the transition state for diffusion of F into the stepped Mo(321) surface, the most weakly bound atom of an adsorbed layer of 10.8 F atoms/nm² (6 per cell), with the others left on the surface, between its most stable site on the surface and that up to 2.15 Å deep | rev-vdW-DF2 | h_F above the clean-surface top atomic plane -2.69 Å | nearest F–Mo separation 2.04 Å | distance from F to its nearest F neighbor in the adlayer 3.48 Å | Bader charge of the fluorine atom -0.81 e